With DFT-LDA, we obtain for ZrRhAs [#216] a birefringence (extraordinary less ordinary index) of 0.000.
Calculations on a (010)-oriented slab of Fe2Zr3Si4 (~8 Å thick, indexed on the ordered crystal's axes, outermost Fe replaced by Mn) with r2SCAN meta-GGA yield a calculated band gap of 0.00 eV.
Calculations on Ca6HfO8 [Fm-3m] with mBJ yield a mean electron mass of 0.86 m_e.
Calculations on H_i (q = 0) in Ca2NbPt3Ge4 [#115] (30-atom supercell) with HLE17 yield a density of states within about 0.4 eV of the Fermi level of 0.488 states/eV per atom.
Calculations on Pt substituting for Fe in FeAl [Pm-3m] (25% Pt) with AM05 yield a density of states within about 0.4 eV of the Fermi level of 0.860 states/eV per atom, a spin polarisation near the Fermi level of -38.95 %, a net spin moment of the cell of 1.108 μB and a largest spin moment on one atom of 0.408 μB.
Calculations on the (010) face of PtNi5Al6 [#65] (18.5 Å thick) with r2SCAN meta-GGA yield a work function of 4.84 eV.
Calculations on N_i (q = 0) in TiNbW2N4 [#38] (vs. pure elements, 24 atoms/cell) with r²SCAN+SOC (remark: doubtful: it includes the strain energy of another functional's geometry) yield a defect formation energy of 4.12 eV.
With DFT (PBEsol), we obtain for the (100) face of LaRuGe3 [#107] (8.8 Å thick) a surface energy of 1.26 J/m2.